Calculated properties

Calculations on the reaction H2* + I* → HI* + H* on Al-terminated γ-TiAl(110) with RPBE//rev-vdW-DF2 (remark: not checked against measurements) yield a reaction energy (each species adsorbed separately) of 0.77 eV. Calculations on SiHCl(ads) → SiCl(ads) + H(ads) on the Ir(111) surface with RPBE//rev-vdW-DF2 (remark: not checked against measurements) yield a reaction energy (each species adsorbed separately) of -0.88 eV. Calculations on the reaction AlHCl* → AlCl* + H* on Al-terminated Al3Ti(110) with optB88-vdW//rev-vdW-DF2 (remark: this method puts whole depositions too far uphill) yield a reaction energy (each species adsorbed separately) of 0.09 eV. With HSE06-D3(BJ)//r2SCAN+rVV10, we obtain for the reaction Ru(tmm)(CO)3 → Ru(tmm)(CO)2* + CO (Ru(tmm)(CO)3 = tricarbonyl(trimethylenemethane)ruthenium) at a full inhibitor layer of aniline (bound by aniline + OH* → C6H6N* + H2O; 2.3 per nm²) on hydroxylated monoclinic ZrO<sub>2</sub> (-111) surface with a bridging OH density of 4.5 nm⁻² (in-plane cell area 1.33 nm²) (remark: not checked against measurements; other bonds change too) a reaction energy (from the separated reactants to the separated products) of 0.39 eV. With HSE06-D3(BJ)//r2SCAN+rVV10, we obtain for the reaction O-H* + Hf(NMe2)4 → O-Hf(NMe2)3* + HNMe2 (Hf(NMe2)4 = tetrakis(dimethylamido)hafnium) at a full inhibitor layer of HCOOH (bound by HCOOH + OH* → CHO2* + H2O; 4.1 per nm²), less one molecule per cell, on amorphous SiO<sub>2</sub> surface bearing 4.1 OH groups per nm² (in-plane cell area 1.45 nm²) (remark: not checked against measurements; one patch of a glass that a learned potential made; the slab has a lower form) a reaction energy (from the separated reactants to the adsorbed products) of -1.91 eV and a reaction energy (from the separated reactants to the separated products) of -1.45 eV. With r2SCAN+rVV10//rev-vdW-DF2, we obtain for the elementary step SiHF<sub>2</sub>* → SiF<sub>2</sub>* + H* at the Co/Si-terminated (100) surface of CoSi (remark: not checked against measurements; the slab's lower magnetic state isn't used) a reaction energy (each species adsorbed separately) of 0.42 eV. With r2SCAN+rVV10, we obtain for the reaction [C2H3O2]* + Hf(NMe2)4 → NMe2* + [C2H3O2]Hf(NMe2)3 (Hf(NMe2)4 = tetrakis(dimethylamido)hafnium) at a full inhibitor layer of acetic acid (bound by AcOH + OH* → C2H3O2* + H2O; 3.4 per nm²) on model native oxide of W: a-WO<sub>3</sub>, 4.1 OH nm⁻² (in-plane cell area 1.46 nm²) (remark: not checked against measurements; may be too low, as electrons probably enter the slab's coarsely sampled conduction band; one patch of a glass that a learned potential made) a reaction energy (from the separated reactants to the adsorbed products) of -2.13 eV and a reaction energy (from the separated reactants to the separated products) of -0.99 eV. With rev-vdW-DF2//r2SCAN+rVV10, we obtain for the reaction O-H* + MoO2Cl2 → O-MoO2Cl* + HCl at a full inhibitor layer of acetylacetone (enol) (bound by Hacac + OH* → C5H7O2* + H2O; 3.6 per nm²), less one molecule per cell, on amorphous Al2O3 with 7.2 OH per nm² (1.11 nm² cell) (remark: not checked against measurements; one patch of a glass that a learned potential made; the slab has a lower form) a reaction energy (from the separated reactants to the adsorbed products) of -0.74 eV and a reaction energy (from the separated reactants to the separated products) of -0.64 eV.